[PET-MAD-S 1.6 (machine-learned potential)] MgSnF6 (Fm-3m): lowest optical phonon at the zone centre (negative if imaginary) = -56.42 cm⁻¹